{"formula": "SrMg", "sg": "Cmmm", "xc": "DFT (LDA)", "remark": "doubtful: the cell and its end members may not have kept one structure", "ΔH_mix from the P63/mmc end members Sr and Mg [meV/atom]": -113.7}
{"formula": "SrMg3", "sg": "P6_3/mmc", "xc": "DFT (LDA)", "ΔH_mix from the P63/mmc end members Sr and Mg [meV/atom]": -54.49}